Al segregant at the N-terminated Cu(111)/TiN(111) coincidence interface, interfacial solute density of one atom per 0.66 nm², 4:3 surface cells in coincidence at 30°, TiN side strained by -2.4% and -2.4%
functional: r²SCAN
remark: not checked against measurements; an idealized interface, with no sites tried inside the TiN; may not be fully relaxed
solute segregation energy to the free TiN fracture surface relative to a substitutional site in bulk Cu (negative if bound): -1.39 eV